DFT results

* SrPt(BO3)2 (R-3): r2SCAN meta-GGA pressure coefficient of the highest-frequency mode 5.9 cm-1/GPa, −∂ln ν/∂ln V for the topmost phonon mode 0.56, minimum mode Grüneisen parameter for frequencies at or above 50 cm-1 0.03, bulk modulus B 121 GPa